Simulation summary

* Cs2RbTlF4 (space group P2/m): PBEsol+D3(BJ) (remark: doubtful) mh* (harmonic average over directions) 1.391 m₀
* NaCd₂GaSe₂S₂ (space group Fmm2): PET-MAD-S 1.6 (machine-learned potential) K0 44 GPa
* Au2SnSb (space group R-3m), -1.5% biaxial strain in the (11-20) plane: PET-OMat-S (machine-learned potential) (remark: without LO-TO splitting) highest-frequency Γ mode without LO–TO splitting 125 cm⁻¹
* Ni₅In (space group Cmmm): PET-OMat-S (machine-learned potential) (remark: without LO-TO splitting) highest-frequency Γ mode without LO–TO splitting 259 cm⁻¹
* GaAl4PSb4 (space group R3m): MS-PBEl enthalpy of formation -0.23 eV/atom
* Ga₂AlNAs₂ (space group I4̄m2), at 10 gigapascals: PET-OMat-S (machine-learned potential) average volume per atom 17.3 Å³/atom
* La₃Al₄Ge₂ (space group P6̄2m): DFT-LDA average volume per atom 22.0 Å³/atom
* MgZnO₂ (space group C2/m): MACE-MPA-0+D3(BJ) (machine-learned potential) average volume per atom 9.6 Å³/atom
* Al₃As₂Sb (space group Imm2): PET-MAD-S 1.6 (machine-learned potential) (remark: without LO-TO splitting) highest-frequency Γ mode without LO–TO splitting 348 cm⁻¹
* CuAlSeS (space group Cm): r2SCAN meta-GGA mass per unit volume 4.161 g/cm³, avg. NN distance rNN 2.274 Å, lattice constant a 6.647 Å, unit-cell parameter b 11.50 Å, lattice parameter c 6.313 Å, conventional unit cell angle β 90.06 degrees
* Ba₂AgAuSb₂ (space group Pc), uniaxial [100] strain of -0.5%: HISS theoretical energy gap 0.53 eV
* GaAlBi₂ (space group I4̄2d): DFT (PBEsol) (remark: metallic, and in good metals electrons carry most of the heat; the lattice part leaves out scattering by electrons, so may be too high) lowest optical phonon frequency at Γ (imaginary shown as negative) 32.87 cm⁻¹, average κL at room temperature 13.71 W/m·K, basal-plane (⊥ c) lattice thermal conductivity at room temperature 13.91 W/m·K, average κL at room temperature (isotopically pure) 13.75 W/m·K
* In₅N₃P₂ (space group R3̄m): DFT (PBEsol) (remark: doubtful) density of states within about 0.2 eV of the Fermi energy 0.236 states/eV per atom
* K₆Hg₃O (space group C2/m): DFT (PBEsol) enthalpy of formation -0.43 eV/atom
* BaPtAuIn (space group R3m): r2SCAN meta-GGA theoretical energy gap 0.00 eV
* BeHgGeTe₄ (space group I4̄): HISS effective mass of electrons 0.25 m₀
* Cd₃In₂GaP₃Se₃ (space group Cm): HSE06 hybrid DFT (remark: without LO-TO splitting) highest-frequency Γ mode without LO–TO splitting 348 cm⁻¹
* InAs (space group P4/nmm): vdW-DF-cx average band velocity magnitude at EF 5.198 10⁵ m/s
* MgHgS₂ (space group Pmn2₁): DFT-LDA mh* (harmonic average over directions) 0.806 m₀, Voigt–Reuss–Hill shear modulus 20.77 GPa, VRH Young's modulus 56.08 GPa, polycrystalline Poisson's ratio ν (Hill average) 0.350, longitudinal acoustic velocity (polycrystalline average) 3.978 km/s
* TiTaCoAl₅ (space group P4/mmm), using the TiTaNbAl₅ cell parameters: HSE06 hybrid DFT theoretical energy gap 0.00 eV
* KSrRhF₆ (space group P312), (112̄0) in-plane biaxial strain of +1.5%, no out-of-plane cell relaxation: RS-DDH theoretical energy gap 7.37 eV
* Ti4C2GeZn (space group P-6m2), on the lattice of Ti4C2GeSn: SCAN density of states within about 0.2 eV of the Fermi energy 0.454 states/eV per atom
* Mg₂Cd₃S₃Se₂ (space group R3m): DFT (PBEsol) C13 38.84 GPa, C33 89.04 GPa, C44 14.34 GPa, polycrystalline Poisson's ratio ν (Hill average) 0.363, longitudinal acoustic velocity (polycrystalline average) 4.280 km/s, transverse acoustic velocity vT in polycrystalline form 1.982 km/s
* Mg₃ZnO₄ (space group P4̄3m), at 8 gigapascals: rigid-ion Morse (force field) average volume per atom 11.4 Å³/atom